Calculated properties

Crystal; Theory; Remark; Migration barrier of the Ru self-interstitial (along [10-1-2]) [eV]
self-diffusion of Ru along the hcp-Ru (10-11)/[1-210] symmetric tilt GB; DFT-r2SCAN; "this method missed its lab check; may depend on the cell's width"; 1.02